DFT results

r2SCAN+rVV10 predicts that P_Sn in BiGaSnTe (R3m, No. 160) (1 out of 7) has a density of states within about 0.4 eV of the Fermi energy of 0.157 states/eV per atom.
DFT (r2SCAN) predicts that Sc_Zr (next to 2 Nb and 6 Rh) in NbRh5Zr6 (C2/m, No. 12) (1 out of 12) has a density of states within about 0.4 eV of the Fermi energy of 0.690 states/eV per atom.
DFT (r2SCAN) gives Zn_Ni in Al2NiTi (P3m1, No. 156) (1 out of 9) a density of states within about 0.4 eV of the Fermi energy of 0.662 states/eV per atom.
rMS-RPBEl predicts that 1T-silicon ditelluride (remark: doubtful) has a density of states within about 0.4 eV of the Fermi energy of 0.368 states/eV per atom.
DFT (LDA) gives Ag substituting for Au in Au2Cu13 (P-1) (1 in 4) a density of states within about 0.4 eV of the Fermi energy of 0.285 states/eV per atom.
r2SCAN+SOC gives Sn substituting for As (9-fold site) in SrRh6As4 (P-6m2) (1 in 12) a density of states within about 0.4 eV of the Fermi energy of 0.474 states/eV per atom.
HSEsol gives Ge_Ga in AlCuGa2Sr (I-4m2, No. 119) (1 out of 10) a density of states within about 0.4 eV of the Fermi energy of 0.274 states/eV per atom.
DFT (r2SCAN) predicts that W_Zr (4-fold site) in AsSi2Zr5 (Fmmm, No. 69) (1 out of 20) has a density of states within about 0.4 eV of the Fermi energy of 0.709 states/eV per atom.
r2SCAN+SOC predicts that Zr substituting for V in A15 V3Pt (Pm-3n) (1 in 24) has a density of states within about 0.4 eV of the Fermi energy of 1.113 states/eV per atom.
HISS predicts that Mg3Ni8Sn (Cm, No. 8) has a density of states within about 0.4 eV of the Fermi energy of 0.528 states/eV per atom.
DFT (r2SCAN) predicts that neutral V_Ni in Ga5NiSc (P4/mmm, No. 123) (28-atom supercell) has a density of states within about 0.4 eV of the Fermi energy of 0.337 states/eV per atom.
LAK gives a neutral Se vacancy (site 2 of 6) in TaW3S2Se6 (P3m1) (36-atom cell) (remark: doubtful: the average over energy may be far from the value at the Fermi level itself, and can even change the other way) a density of states within about 0.4 eV of the Fermi energy of 0.197 states/eV per atom.